First-principles data

crystal & symmetry & case & functional & result \\
\hline
AuAg9InBi & Amm2 & - & PBEsol & energy of formation 0.0 eV/atom \\
ordered Hf₀.₅Zr₀.₅W₂ & F4̄3m & neutral W_Hf, 24-atom simulation cell & PBE & mean outward shift of the defect site's first shell of neighbours -0.012 Å; largest shift of a host atom 0.015 Å \\
ordered Cd₀.₅Zn₀.₅Te & Pmn2₁ & - & RPBE & computed band gap 1.0 eV \\
PbSr & Cmcm & (010) facet, 12.4 Å thick & PBE & work function 2.3 eV \\